First-principles data

With HSE06 ΔSCF on r²SCAN+rVV10 geometries, we obtain for an Al atom (bonded to 3 Cl, and to F of the surface) of intact adsorbed AlCl3 on fluorinated MgO(111), with 13.1 bridging F per nm² (coverage 1.09 per nm²) (remark: its lab check passed, but had no case like this; its calibration, in a metal, may not carry over) a core-level Al 2p3/2 binding energy (from the vacuum level of the adsorbate-free surface, calibrated to one measured line) of 80.78 eV.
With DD-PBE0 on HSE06 geometries, we obtain for the N_i defect in aluminum nitride (AlN) (spin-1/2 center with charge 0, near-Cs symmetry) a net spin on all the Al atoms of 0.06 electrons and a net spin on all the N atoms of 0.94 electrons.
With ωB97M-V//ωB97X-D3(BJ), we obtain for gas-phase fragmentation of the MoF4Cl2⁻ anion to Cl⁻ and neutral MoF4Cl (remark: not checked against measurements) a dissociation energy at 0 K of 2.75 eV.
Calculations on the Pt_i defect in B-tantalum pentoxide with G0W0 from r²SCAN + r²SCAN relaxation energies (remark: a lower state may be missing; spin-orbit coupling matters here, and is left out; less sure for a partly filled d or f shell; an unsure finite-size correction; the carriers may be the host's own; a charge may not be stable; the host's gap is unsure; not converged with the cell's size; not checked against measurements) yield a transition level above valence band (+5/+4) of 0.18 eV.
With RPBE on rescaled PBEsol geometries, we obtain for a kink in the B step (close-packed, with a triangular microfacet) on the (111) surface of cubic iridium (Ir) (No. 225) (derived from the unreconstructed high-index (13 15 7) face with one kink every 9.5 Å and 7.8 Å wide terraces) (remark: the same calculation in r2SCAN+rVV10 missed its lab check; not converged with the slab's thickness or the k-mesh) a kink formation energy of 304 meV, a mean distance between thermal kinks (estimated at 25 °C for independent kinks) of 19000 nm, a mean distance between thermal kinks (estimated at 200 °C for independent kinks) of 240 nm and a mean distance between thermal kinks (estimated at 400 °C for independent kinks) of 26 nm.
With r²SCAN+rVV10//rev-vdW-DF2, we obtain for SiH3OCH(CH2N(CH3)2)(CH3) adsorbed on Ni/Si-terminated NiSi(111) (remark: the same calculation in rev-vdW-DF2 missed its lab check; some starts fell apart, so it may be short-lived) an adsorption energy (negative if bound) of -1.30 eV and a formation energy (against CH4(g), NH3(g), H2O(g), SiH4(g) and H2(g)) of 3.07 eV.
With r²SCAN on r²SCAN+rVV10 geometries, we obtain for an O atom (in C5HF6O2; bonded to C, and to 3 Mo of the surface; one of 2 alike) of reacted hexafluoroacetylacetone (enol) (split into C5HF6O2 (on Mo) and H (on O)) on O-covered Mo(110) (0.50 ML, threefold sites, 2×1) (coverage = 0.89/nm2) (remark: other products may be lower) a Bader charge of O (ground state) of -1.21 e, a Bader charge of O (with the core hole, counting its charge) of -0.78 e, an adsorbate's gain of Bader electrons with the core hole (which overstates the charge transfer) of 0.78 and a range of the initial-state O 1s shifts over the like atoms (highest less lowest) of 0.09 eV.
With harmonic transition-state theory on optB88-vdW//rev-vdW-DF2, we obtain for the loss of one Cl atom from adsorbed AlH3Cl to the Al/Rh-terminated RhAl(110) surface, leaving AlH3* and Cl* (remark: the same calculation in rev-vdW-DF2 missed its lab check on barriers) a log10 of the forward rate constant in s⁻¹ (200 °C) of 6.9, a log10 of the forward rate constant in s⁻¹ (300 °C) of 8.0, a log10 of the forward rate constant in s⁻¹ (400 °C) of 8.7 and a log10 of the backward rate constant in s⁻¹ (300 °C, per site at unit coverages) of 9.8.
With DFT-PBEsol, we obtain for B-doped layered hexagonal GaN (8.33% of cation sites, layers held flat) (σ = 0, single SQS configuration, Ga44B4N48) (remark: the same calculation in HSE06 missed its lab check) a calculated band gap (counting any defect levels) of 1.86 eV.
Calculations on an O atom (bonded to 2 In and 2 Zn at 2.04 to 2.25 Å) in amorphous In-Zn oxide (In:Zn = 1:1) (defect-free, quenched sample 2) with HSE06 on r²SCAN geometries (remark: such values missed their lab check; a learned potential made the glass) yield a quadrupole coupling C_Q of ¹⁷O of -3.01 MHz.
Calculations on an isolated pair of neutral W and Os atoms (lowest electronic state found, relative to the separate atoms) with scalar-relativistic ωB97M-V (remark: not checked against measurements; lacks spin-orbit coupling, which matters here) yield an interaction energy (1.1 Å apart) of 164.4 eV, an interaction energy (1.2 Å apart) of 97.62 eV, an interaction energy (1.3 Å apart) of 56.92 eV, an interaction energy (1.4 Å apart) of 31.83 eV, an interaction energy (1.5 Å apart) of 16.51 eV and an interaction energy (1.6 Å apart) of 7.350 eV.
Calculations on the reaction Al(CH3)2Cl2* → Al(CH3)Cl2* + CH3* on Al/Ni-terminated NiAl(110) with harmonic transition-state theory on rev-vdW-DF2 (remark: this method missed its lab check on barriers; an earlier saddle may be higher; only an estimate, as no saddle converged) yield a log10 of the forward rate constant in s⁻¹ (200 °C) of 2.5, a log10 of the forward rate constant in s⁻¹ (300 °C) of 4.2, a log10 of the forward rate constant in s⁻¹ (400 °C) of 5.3 and a log10 of the backward rate constant in s⁻¹ (300 °C, per site at unit coverages) of 2.5.